Computed values

formula  symmetry  case  method  remark  surface energy [J m⁻²]
rhombohedral PdAu12In6(0001)  #148  film thickness 8.0 Å  optB86b-vdW  doubtful: it includes the strain energy of another functional's geometry  0.73